Calculations on interstitial Pd in Al7BN8 [Cm] (an ordered alloy) with r2SCAN (remark: this charge state isn't settled) yield a shortest Pd–B bond length, q = -1 of 1.95 Å.